compound, case, method, remark, result
Si(110) surface with all other sites capped by H, "band of the Ge-H stretch of GeH3 bonded to Si (one mode per cell) at the reacting site after the step GeH4(g) → GeH3* + H* (at two bonded surface atoms (bare Si and bare Si)), 1.3 nm² cell", r2SCAN+rVV10, the product may have lower forms, mean bond distance of the stretching bonds 1.524 Å; Cartesian spring constant between the bonded atoms along the internuclear axis 16.1 eV/Å²
"SiO2(101) (α-cristobalite, 4.9 single silanols/nm²)", "band of the antisymmetric Hf-O stretch of O bonded to C and Hf (one mode per cell) at the reacting site after the step O-H* + Hf(OMe)4 → O-Hf(OMe)3* + MeOH, 1.6 nm² cell", DFT (PBEsol), the product may have lower forms, mean bond distance of the stretching bonds 1.989 Å
β-Si3N4(0001) with NH2 and NH coverages of 6.0 and 6.0 nm⁻², "band of the Si-N stretch of NH2 bonded to Hf and Si (mixed with the motion of the slab's own bonds; 4 modes per cell) at the reacting site after the step N-H* + Hf(OMe)4 → N-Hf(OMe)3* + MeOH, 1.5 nm² cell", DFT (PBEsol), the product may have lower forms, mean bond distance of the stretching bonds 1.754 Å
adsorbate-free (-111) face of monoclinic-phase HfO2, "band of the Mo-O stretch of O bonded to Hf and Mo (the higher in wavenumber of 2 such; one mode per cell) at the reacting site after the step MoO2Cl2 → MoO2Cl* + Cl*, 1.3 nm² cell", DFT (PBEsol), the product may have lower forms, mean bond distance of the stretching bonds 1.724 Å
otherwise H-covered Ge(110), "band of the Ge-H stretch of GeH bonded to three Ge (2 modes per cell) at the reacting site before the step SiH3* → SiH* + H2(g) (at two bonded surface atoms (Ge-SiH3 and Ge-H)), 1.4 nm² cell", rev-vdW-DF2, -, mean bond distance of the stretching bonds 1.557 Å